Formula  Space group  System  Functional  Remark  Isotropic component of the sulfur-33 hyperfine interaction [MHz]  Anisotropic ³³S hyperfine parameter b (A∥ = a + 2b) [MHz]
C (carbon)  #227  sulfur–carbon complex (S_C–C_i), charge +1, spin 1/2, about C1 symmetry, nucleus: S with 5 C at 1.65 to 1.78 Å, part of the defect, 2.79 Å from the atom with the most spin  r2SCAN on HSE06 geometries  the isotropic part lacks core polarization  -1.50  0.91
monoclinic HfO2  P21/c  Nb on Hf's site next to S on O's site, charge 0, spin 1/2, on the O site with 3 Hf at a mean 2.08 Å, about C1 symmetry, nucleus: S with 1 Nb at 2.31 Å and 2 Hf at 2.38 to 2.53 Å, part of the defect, 2.31 Å from the atom with the most spin  r2SCAN on HSE06 geometries  the isotropic part lacks core polarization  -4.33  1.68
beta-gallium oxide  #12  iron–sulfur complex (Fe_Ga–S_O), charge +2, spin 5/2, on the O site with 3 Ga at a mean 1.91 Å and the Ga site with 6 O at a mean 2.00 Å, about C1 symmetry, nucleus: S with 1 O at 1.67 Å, 2 Ga at 2.25 to 2.37 Å and 1 Fe at 2.63 Å, part of the defect, 2.63 Å from the atom with the most spin  HSE06  the isotropic part lacks core polarization  12.6  1.41
4H-SiC  P63mc  S on C's site next to vanadium (V, which isn't a vacancy) on Si's site, 4H polytype, charge +2, spin 1/2, on the quasi-cubic site of C and the quasi-cubic site of Si, about Cs symmetry, nucleus: S with 3 Si at 2.19 to 2.20 Å and 1 V at 2.38 Å, part of the defect, 2.38 Å from the atom with the most spin  PBEsol on HSE06 geometries  the isotropic part lacks core polarization  -8.03  -0.47
quartz (silica)  #154  hafnium–sulfur complex (Hf_Si–S_O), charge +3, spin 1/2, about C1 symmetry, nucleus: S with 1 O at 1.58 Å and 1 Si at 2.34 Å, part of the defect and with the most spin  HSE06  the isotropic part lacks core polarization  35.1  80.6
ordered Hf0.5Zr0.5O2  #7  sulfur incorporated on the oxygen sublattice, polar orthorhombic phase, Hf and Zr in alternate (001) planes, charge +1, spin 1/2, on the O site with 2 Hf and 1 Zr at a mean 2.11 Å, about C1 symmetry, nucleus: S with 2 Hf at 2.37 to 2.47 Å, 1 Zr at 2.50 Å and 2 O at 2.60 to 2.65 Å, part of the defect and with the most spin  HSE06  this charge is never the stable one; the isotropic part lacks core polarization  27.0  69.8